Simulation summary

Q: What does transition-state theory on HSE06-D3(BJ)//r2SCAN+rVV10 give for the reaction Hf(NMe2)4 → HfC8H24N4(H)* (in which the surface's O-H bond parts, with what it took from the surface in brackets; Hf(NMe2)4 = tetrakis(dimethylamido)hafnium) at a full inhibitor layer of octylphosphonic acid (bound by OctPO3H2 + OH* → PC8H17O3* + H* + H2O; 5.0 per nm²) on non-crystalline HfO2 with 6.7 surface OH groups per square nanometer (1.19 nm² cell, gas at 10 Pa) (remark: not checked against measurements; from a constrained structure, not a true saddle; one patch of a glass that a learned potential made; the reference layer relaxed to a lower form; with estimated vibrations)?
A: The log10 of the forward rate constant from the adsorbed state (s⁻¹) at 250 °C is -89.4.

Task: estimate the transition-state theory on r2SCAN+rVV10 result for (1,3-cyclohexadiene)(p-cymene)ruthenium adsorbed on a full inhibitor layer of acetylacetone (enol) (bound by Hacac → C5H7O2* + ½ H2; 3.4 per nm²) on pristine (100) surface of TiN (1.78 nm² cell) (remark: not checked against measurements; its electronic state is in doubt; with estimated vibrations).
Answer: activation energy for molecular desorption from the Arrhenius equation at 250 °C 0.64 eV, log10(A_des / s⁻¹) for molecular desorption at 250 °C 18.9, log10 of the rate coefficient for molecular desorption in s⁻¹ at 150 °C 11.3 and log10 of the rate coefficient for molecular desorption in s⁻¹ at 250 °C 12.8

Q: What does transition-state theory on HSE06-D3(BJ)//r2SCAN+rVV10 give for the reaction O-[C4H11Si]* + MoO2Cl2 → O-MoOCl2(O[C4H11Si])* at a full inhibitor layer of butylsilane (bound by SiH3(nBu) + H* → SiC4H11* + H2; 2.7 per nm²) on amorphous Al2O3 with 7.2 OH per nm² (1.11 nm² cell, gas at 10 Pa) (remark: not checked against measurements; from a constrained structure, not a true saddle; one patch of a glass that a learned potential made; the product can fall back, so it assumes a further step that takes 1 s; the slab has a lower form; with estimated vibrations)?
A: The log10(net TOF / s⁻¹) at 250 °C, without competing reactions is -2.2, the log10(net TOF / s⁻¹) at 400 °C, without competing reactions is -4.9 and the log10(net TOF / s⁻¹) at 550 °C, without competing reactions is -6.6.

Task: estimate the transition-state theory on r2SCAN+rVV10 result for the reaction C6H6O3P* + H* → PhPO3H2 at a full inhibitor layer of phenylphosphonic acid (bound by PhPO3H2 + OH* → PC6H6O3* + H2O; 3.4 per nm²) on non-crystalline SiO2 with 4.1 surface OH groups per square nanometer (1.45 nm² cell) (remark: this method missed its lab check on layers' densities and losses; one patch of a glass that a learned potential made; the loss may only thin the layer; the saddle may be that of another motion; the slab has a lower form).
Answer: log10(net TOF / s⁻¹) at 150 °C, without competing reactions -22.9, log10(net TOF / s⁻¹) at 250 °C, without competing reactions -14.5, log10(net TOF / s⁻¹) at 350 °C, without competing reactions -8.8 and log10(net TOF / s⁻¹) at 450 °C, without competing reactions -4.8

Q: What does transition-state theory on optB88-vdW//r2SCAN+rVV10 give for H2O adsorbed on a full inhibitor layer of butyl(dimethylamino)dimethylsilane (bound by SiMe2(nBu)(NMe2) → SiC8H20N* + ½ H2; 1.9 per nm²) on bare ruthenium(0001) (1.57 nm² cell, gas at 10 Pa) (remark: r2SCAN+rVV10 missed its lab check on layers' densities and losses)?
A: The log10 of the equilibrium fractional coverage of the molecular (non-dissociated) precursor state at 250 °C, ignoring its reactions is -8.7.

Q: What does transition-state theory on r2SCAN+rVV10 give for the reaction Ru(C5H5)(CO)2* + H2 → RuH(CO)2* + CpH on β-Si3N4(0001) with 6.0 OH and 6.0 NH per nm², carrying the product of O-H* + RuCpEt(CO)2 → O-Ru(C5H5)(CO)2* + C2H6 (1.50 nm² cell, gas at 10 Pa) (remark: not checked against measurements; a lower path may exist; the slab has a lower form; with estimated vibrations)?
A: The log10 of the attempt frequency for reaction from the adsorbed state in s⁻¹ at 250 °C is 11.4 and the log10 of the forward rate constant from the adsorbed state (s⁻¹) at 250 °C is -6.0.

Q: What does r2SCAN+rVV10 give for MoO2Cl2 adsorbed on a full inhibitor layer of butanal (bound by butanal → C4H7O* + ½ H2; 6.1 per nm²), less one molecule per cell, on bare cobalt(0001) (1.47 nm² cell) (remark: it binds more strongly between the inhibitors; the reference layer relaxed to a lower form)?
A: The smallest separation between an Mo atom of the molecule and an H atom of an inhibitor is 3.07 Å, the Δz of the precursor's Mo from the undisturbed layer's top heavy atom, positive above it is 2.8 Å and the q_Bader of the adsorbed molecule is -0.26 e.

Q: What does transition-state theory on r2SCAN+rVV10 give for HfCl4 adsorbed on a full inhibitor layer of 1,2-ethanedithiol (bound by ethanedithiol → C2H5S2* + ½ H2; 6.1 per nm²), less one molecule per cell, on bare copper(111) (1.48 nm² cell) (remark: not checked against measurements; the reference layer relaxed to a lower form; with estimated vibrations)?
A: The activation energy for molecular desorption from the Arrhenius equation at 250 °C is 1.19 eV, the log10(A_des / s⁻¹) for molecular desorption at 250 °C is 16.8, the log10 of the rate coefficient for molecular desorption in s⁻¹ at 150 °C is 2.7, the log10 of the rate coefficient for molecular desorption in s⁻¹ at 250 °C is 5.4 and the log10 of the rate coefficient for molecular desorption in s⁻¹ at 350 °C is 7.2.

Q: What does transition-state theory on optB88-vdW//r2SCAN+rVV10 give for the reaction O-[C3H9Si]* + MoCl5 → O-MoCl4* + [C3H9Si]Cl at a full inhibitor layer of (dimethylamino)trimethylsilane (bound by SiMe3(NMe2) + H* → SiC3H9* + C2H7N; 3.4 per nm²) on Si(100)-(2×1) with one Si–OH and one Si–H per dimer and all Si–OH sites along the same edge of the row (1.18 nm² cell, gas at 10 Pa) (remark: not checked against measurements; an electron may have moved between the precursor and the surface; from a constrained structure, not a true saddle; the final products' energy is unknown; with estimated vibrations)?
A: The log10(net TOF / s⁻¹) at 250 °C, without competing reactions is -37.9, the log10(net TOF / s⁻¹) at 400 °C, without competing reactions is -29.5 and the log10(net TOF / s⁻¹) at 550 °C, without competing reactions is -24.2.

Q: What does r2SCAN+rVV10 give for the reaction LaCp3 → C15H14La* + H* (by C-H scission; LaCp3 = tris(cyclopentadienyl)lanthanum) at a full inhibitor layer of (dimethylamino)trimethylsilane (bound by SiMe3(NMe2) → SiC5H14N* + ½ H2; 2.0 per nm²), less one molecule per cell, on bare W(110) (1.48 nm² cell) (remark: an unconfirmed saddle)?
A: The reacting C···H separation at the transition state is 1.13 Å, the reacting H···W separation at the transition state is 2.06 Å and the reacting C···W separation at the transition state is 2.75 Å.

Task: estimate the transition-state theory on rev-vdW-DF2//r2SCAN+rVV10 result for MoO2Cl2 adsorbed on a full inhibitor layer of bis(dimethylamino)dimethylsilane (bound by SiMe2(NMe2)2 → SiC4H12N* + C2H6N*; 1.3 per nm²) on pristine cubic TaN(100), distorted (1.54 nm² cell) (remark: not checked against measurements; its electronic state is in doubt; the ideal slab's distortion is peculiar to this cell; with estimated vibrations).
Answer: activation energy for molecular desorption from the Arrhenius equation at 400 °C 4.44 eV, log10 of the rate coefficient for molecular desorption in s⁻¹ at 250 °C -23.0, log10 of the rate coefficient for molecular desorption in s⁻¹ at 400 °C -13.4 and log10 of the rate coefficient for molecular desorption in s⁻¹ at 550 °C -7.4

Q: What does rev-vdW-DF2//r2SCAN+rVV10 give for tetrakis(dimethylamido)molybdenum adsorbed on model native oxide of W: a-WO3, 4.1 OH nm⁻² (1.46 nm² cell) (remark: not checked against measurements; one patch of a glass that a learned potential made)?
A: The ΔE_ads for the molecularly adsorbed state (negative = stable) is -1.84 eV.